1. rhombohedral PbTi(BO₃)₂ (space group No. 148), (0001) facet: r2SCAN+rVV10 ionization potential 5.31 eV
2. orthorhombic Y₂HfO₅ (space group No. 63), (110) facet: r2SCAN meta-GGA ionization potential 5.84 eV